Crystal; System; Functional; Remark; Hirshfeld charge q(Ni) in the first product [e]
gas-phase abstraction Ni(dmap)2 + OH → Ni(CH3N(CH3)CHCH(CH3)O)(dmap) + H2O; dmap: 1-dimethylamino-2-propoxide; ωB97X-V; spin-contaminated; 0.25
gas-phase abstraction Ni(tmeda)Cl2 + CH3 → Ni(CH3N(CH3)CH2CHN(CH3)CH3)Cl2 + CH4; tmeda: tetramethylethylenediamine; ωB97X-D3(BJ); spin-contaminated; 0.19
gas-phase abstraction Ni(acac)2 + CH3 → Ni(CH3C(O)CHC(CH2)O)(acac) + CH4; acac: acetylacetonate; ωB97X-D3(BJ); a ground state's spin is unsure; 0.42